Simulation summary

| Crystal | Space group | Case | Theory | Remark | Result |
|---|---|---|---|---|---|
| wurtzite GaN | P63mc | Fe on Ga's site next to Ge on Ga's site, net spin 5 μB at charge +1 and 4 μB at charge 0 | DD-r²SCAN | such values missed their lab check | structural relaxation energy of the q = +1 state from the atomic positions of the q = 0 state 0.57 eV; Huang-Rhys parameter for charge state +1, from the relaxed geometry of charge state 0 8.1; energy of the effective phonon mode at charge +1, 1D configuration coordinate for the +1/0 transition 65 meV; structural relaxation energy of the q = 0 state from the atomic positions of the q = +1 state 0.55 eV; Huang-Rhys parameter for charge state 0, from the relaxed geometry of charge state +1 8.2; energy of the effective phonon mode at charge 0, 1D configuration coordinate for the +1/0 transition 61 meV |
| α-quartz O2Si | - | K_{i}-Mg_{Si}, minimum-energy configuration at every charge state | HSE | depends on the cell's size; not checked against measurements | linear pressure coefficient of ε(0/-1) − E_VBM 48 meV/GPa; pressure coefficient of EC − ε(0/-1) 57 meV/GPa |
| F diffusion along the Σ5 (001) twist grain boundary in bcc W | - | - | r²SCAN | this method missed its lab check | segregation energy referenced to the solute's lowest-energy site in bulk W (negative values favor segregation) -3.20 eV |
| TS for gas-phase activation of CH4 by Mo(CH2CHCHCH2)2 via oxidative addition to form MoH(CH2CHCHCH2)2(CH3) | - | triplet PES | ωB97X-D3(BJ) | - | r(C–H) for the bond being broken 1.65 Å; Mayer bond index of the breaking C···H bond 0.23; d(Mo–C) of the forming bond 2.25 Å; Mayer bond order between the bond-forming Mo and C atoms 0.78; d(Mo–H) of the forming bond 1.69 Å; Mayer bond order between the bond-forming Mo and H atoms 0.59 |
| non-crystalline In-Ga oxide of metal composition In:Ga = 1:2 | - | O atom (bonded to 3 Ga at 1.87 to 1.92 Å), pristine, quenched model 4 | r²SCAN with semicore states | such values missed their lab check; a learned potential made the glass | ¹⁷O quadrupole coupling constant (C_Q) 5.43 MHz |
| N vacancy near the interface of SiO2 on Si3N4 (model 2) | - | 0.0 Å into the a-Si3N4 from interface 1 | HISS | one site in one model; the defect moves or rebonds away from this site; includes a wider rearrangement of the stack; its rebonding leaves an atom further out short of a bond; an unsure charge correction; the same calculation in HSE06 missed its lab check | ε(+3/+1) − E_VBM, a-Si3N4 1.24 eV |
| TaB2 | P6/mmm | Si migration by the vacancy mechanism, on Ta's site, paired with a vacancy of Ta | PBEsol on r²SCAN geometries | not checked against measurements; an upper bound; activation energies built on it missed their lab check | barrier to migration parallel to the (001) plane 4.72 eV; Em (3D), upper bound 7.28 eV; highest saddle-point energy for solute jumps, relative to the most stable solute–vacancy pair 0.92 eV |
| short-circuited capacitor of tetragonal P4mm PbZr0.5Ti0.5O3(001) with TiN(001) electrodes | - | 16 cation planes thick, ending in (Zr,Ti)O2 below and PbO above, ordered alloy, rock-salt TiN strained to fit the film, abrupt single-domain model | LDA on r²SCAN+rVV10 geometries | not checked against measurements; the electrode is strained by up to 5.5%; sensitive to spin; a band edge may be pinned at the Fermi level; carriers spilled into the film in r2SCAN+rVV10, so barriers and fields reflect a pinned band edge, not the interface; electrons in the film probably pin an interface's barrier | ΦBn(P↑) − ΦBn(P↓), averaged over both interfaces 0.34 eV |